Calculated properties

Crystal; Symmetry; Case; Method; Remark; Result
zinc blende InAs; #216; silver substitutional on indium (Ag_In); r2SCAN+rVV10; this charge state isn't settled; Bader charge on Ag for defect charge state q = 0 0.11 e
perovskite-structured SrTiO3; -; (001) film coherently strained to SrRuO3, space group P1, pseudocubic axes a ≤ b, single domain, 0 K, constant strain; DFT (LDA); "the same calculation in r2SCAN+rVV10 missed its lab check; a very soft mode makes the permittivity uncertain normal to the film; functionals disagree over twofold along one direction; functionals disagree on how polar it is; the cell is polar, so this may be a frozen ferroelectric's response; its symmetry isn't settled; omits the quantum motion that keeps real SrTiO3 non-polar"; "lower bound on the mean static permittivity 350; total (electronic + ionic) out-of-plane dielectric constant 481; lower bound on the static permittivity along a 340; lower bound on the static permittivity along b 320; static dielectric constant along c 481"
gaseous SnO2; -; name: tin dioxide; ωB97X-D3(BJ); -; zero-point energy EZP 0.131 eV
second transition state in the aqueous cleavage of the Si-O bond of Si(OH)3-OZr(OH)3 (a cluster model of a silicate of Zr) by acid hydrolysis with H3O⁺; -; "3 further explicit waters, etchant at 1 mol/L, associative path; at this point: H transfer"; ωB97M-V/SMD//B3LYP-D4; -; "Si-O Wiberg bond order (bond to the leaving group) 0.58; IAO partial charge of the central Si 1.88 e; net atomic charge of the leaving O from IAO population analysis -0.84 e"
gas-phase reaction Mn(CO)4 → Mn(CO)3 + CO; -; -; PBE0-D3(BJ); "this method missed its lab check; the functionals disagree widely; a ground state's spin is unsure"; "bond dissociation enthalpy, ΔH_298 128.5 kJ/mol; ΔS(298 K, 1 bar) for the reaction 177 J/(mol K)"
AlN(0001), with NH2 on three in four of the top Al atoms and NH3 on the rest; -; reaction N-H* + MoF6 → N-MoF5* + HF, 1.00 nm² cell; optB88-vdW//r2SCAN+rVV10; "r2SCAN+rVV10 missed its lab check on barriers; a lower path may exist; a proton moves first, over the path's highest saddle; the polar slab has an unscreened field"; transition-state energy of a proton's move on adsorption (relative to the separated reactants) 0.08 eV
amorphous WO3 slab with a surface OH density of 4.1 per nm², modeling the native oxide on tungsten; -; reaction butanal → C4H7O* + H* (by C-H scission), 1.46 nm² slab cell, gas phase at 10 Pa; transition-state theory on optB88-vdW//r2SCAN+rVV10; "r2SCAN+rVV10 missed its lab check on sticking probabilities; a higher saddle may lie on the way; an unconfirmed saddle; its electronic state is in doubt; one patch of a glass that a learned potential made; with estimated vibrations"; decadic logarithm of the rate coefficient in s⁻¹ for reaction out of the adsorbed state at 250 °C -10.8
the aqueous equilibrium [SnCl2(OH)2(H2O)2] ⇌ [SnCl2(OH)3(H2O)]⁻ + H⁺; -; -; ωB97M-V/SMD//B3LYP-D4 with no outer waters and a literature proton hydration energy; "this method missed its lab check; the method's mean absolute error on like measurements is 4.1 log units"; "acid dissociation exponent at 25 °C 0.2; ΔrG° at 25 °C 1.4 kJ/mol"
zinc blende Si0.5Ge0.5; #216; phosphorus–boron complex (P_Si–B_Ge), an ordered alloy, charge 0, atom: B with 1 P at 2.07 Å and 3 Si at 2.11 Å, part of the defect; r2SCAN ΔSCF; "such values missed their lab check, which had only other elements; one k-point can split like atoms by about 0.3 eV"; "B 1s binding energy minus that of boron substituting for germanium in charge state -1 0.91 eV; initial-state contribution to the B 1s core-level shift relative to substitutional B on the Ge site in charge state -1 0.91 eV; final-state relaxation contribution to the B 1s BE shift (reference: B on the Ge sublattice at charge -1) 0.00 eV"
S segregant at the N-terminated Rh(111)/WC-type TaN(0001) coincidence interface; -; most favorable segregation site, 1 solute per 1.00 nm², supercell with 16:13 surface cells, rotation angle 13.9°, in-plane strains in TaN of 1.5% and 1.5%; DFT (r2SCAN); an idealized interface, with no sites tried inside the TaN; "closest S-Rh separation at the solute atom 2.27 Å; closest S-N separation at the solute atom 2.86 Å; Bader charge of the sulfur solute -0.29 e; V_Vor(S solute) 13.3 Å³"
gas-phase reaction EtCpH → cyclo[C(CH2)CH2CHCHCH] + CH3; -; EtCpH: 1-ethylcyclopentadiene; a collision-limit estimate on PBE0-D3(BJ) with Lindemann falloff; not checked against measurements; common logarithm of an upper bound to k in s⁻¹ at 300 °C, N2 bath gas at 100 Pa -6.5
Cu(acac) adsorbed on Al-terminated θ-CuAl2(001); -; acac: acetylacetonate; r2SCAN+rVV10//rev-vdW-DF2; "the same calculation in rev-vdW-DF2 missed its lab check; the surface itself rearranges"; formation energy relative to Cu(s), CH4(g), H2O(g) and H2(g) 3.87 eV
gaseous SiBr3CH3; -; -; PBE0-D3(BJ); -; "molecular dipole 1.82 D; HOMO energy -8.36 eV; computed HOMO–LUMO energy gap 7.39 eV; zero-point correction 107.8 kJ/mol; standard entropy S° at 298 K 383 J/(mol K)"
isolated Ru adatom on Co(0001) whose top layer contains Ta at a fraction of 1/4; -; -; r2SCAN+rVV10; "not checked against measurements; the added element's arrangement is assumed"; "Ea for hopping along the fast-diffusion direction 0.547 eV; exchange diffusion barrier with a surface atom 1.011 eV"
bare W(110); -; ordered monolayer of the alkyne C6H10 (R-C≡CH → RCC* + ½ H2, R = butyl), 4.72 molecules per nm², 1 per cell; BEEF-vdW on rev-vdW-DF2 geometries; not checked against measurements; "SAM formation energy per molecule vs the unfunctionalized surface and gas-phase precursor (negative if exothermic) -3.45 eV; WF of the uncoated surface 5.07 eV"
Ir (fcc) sigma-3 (112)[1-10] symmetric tilt grain boundary containing N; -; one solute per 0.72 nm² of boundary area; DFT (r2SCAN); only its sign was checked against measurements; "Rice-Wang strengthening energy per solute atom (positive = strengthening, negative = embrittling), solute left at its as-cleaved site -2.00 eV; ΔW_sep (solute at its as-cleaved surface site) -0.44 J m-2"
gaseous TeO3⁺; -; doublet, cation of: tellurium trioxide; ωB97X-D3(BJ); -; "harmonic vibrational wavenumber (mode 1 of 6, in increasing order) 175 cm-1; harmonic vibrational wavenumber (mode 2 of 6, in increasing order) 181 cm-1; harmonic vibrational wavenumber (mode 3 of 6, in increasing order) 215 cm-1; harmonic vibrational wavenumber (mode 4 of 6, in increasing order) 638 cm-1; harmonic vibrational wavenumber (mode 5 of 6, in increasing order) 674 cm-1; harmonic vibrational wavenumber (mode 6 of 6, in increasing order) 688 cm-1"
hydroxylated α-Al2O3(0001), with 15.3 bridging OH per nm²; -; "reaction O-AlMe2* + O3 → O-AlMe(OOOMe)* (oxidant's insertion; following O-H* + AlMe3 → O-AlMe2* + CH4; the grafted Al is bonded to one O and one OH of the surface), 1.37 nm² cell"; transition-state theory on HSE06-D3(BJ)//r2SCAN+rVV10; "not checked against measurements; a barrierless path may exist; a lower path may exist; a spin crossing wasn't calculated; its electronic state is in doubt; one determinant describes ozone poorly; the surface has already gained unpaired spins"; "lg(k/s⁻¹), adsorbed state → TS, at 100 °C 7.8; lg(k/s⁻¹), adsorbed state → TS, at 200 °C 8.6; lg(k/s⁻¹), adsorbed state → TS, at 300 °C 9.2; lg(k/s⁻¹), adsorbed state → TS, at 400 °C 9.6"
Os; #194; isolated [0001] wire in vacuum, 1.24 nm in diameter,, 37 atoms/cell, 300 K, I ∥ wire axis; RPBE on rescaled r2SCAN geometries; "not checked against measurements; functionals differ widely on its moments; the k-mesh may miscount a channel"; "conductance in the ballistic limit (Fermi energy shifted by -0.2 eV) 15.1 G₀; conductance in the ballistic limit (Fermi energy shifted by -0.1 eV) 14.0 G₀; conductance in the ballistic limit (Fermi energy shifted by +0.1 eV) 12.6 G₀; conductance in the ballistic limit (Fermi energy shifted by +0.2 eV) 13.0 G₀"
aqueous C4H6O4; -; "singlet, protonated at carboxyl O ×2; ligand, in any protonation state: succinate"; ωB97M-V/SMD//B3LYP-D4 with no outer waters; -; "intrinsic atomic orbital (IAO) charge of the most negative donor atom -0.60 e; max q_IAO(H) 0.429 e"
beta-Ga2O3; -; lead substitutional on gallium (Pb_Ga), 4i lattice site, nearest-neighbour shell of 6 O atoms, mean separation 2.00 Å; hybrid DFT (HSE06); -; "r_min(Pb–O), charge state q = +1 2.09 Å; off-centre displacement of the Pb atom at charge +1 0.05 Å; r_min(Pb–O), charge state q = -1 2.28 Å; off-centre displacement of the Pb atom at charge -1 0.26 Å"
bare Ru(0001) surface; -; "N atom (in C2H5N; bonded to 2 C, and to 2 Ru of the surface) of the adsorbed product of the step NMe2* → MeN=CH2* + H* (earlier: NMe2 is adsorbed alone), areal coverage of 0.99 per square nanometer"; RPBE ΔSCF on r2SCAN+rVV10 geometries; "not checked against measurements; the product may have lower forms"; core-level N 1s binding-energy shift (relative to N bonded to H and 2 C in gaseous HNMe2, after adding the adsorbate-free surface's work function) -1.79 eV
wurtzite GaN containing 33.3 at.% yttrium relative to total cations; -; (0001) film, εxx = εyy = +1%, single SQS cell (Ga32Y16N48), single ferroelectric domain; DFT (r2SCAN); the same calculation in r2SCAN+rVV10 missed its lab check; substrate-clamped piezoelectric constant d33,f in the out-of-plane direction 9.65 pm/V
polar orthorhombic Hf0.5Zr0.5O2 (space group 29) with cation-site Sc at 6.25% and compensating O vacancies on 1.56% of the O sublattice; -; (111) film, equibiaxial strain +3%, one SQS realization (Hf15Zr15Sc2O63), lowest unconstrained path found for polarization switching in 32 f.u.; r2SCAN+rVV10; not checked against measurements; energy barrier for polarization reversal 14.3 meV per formula unit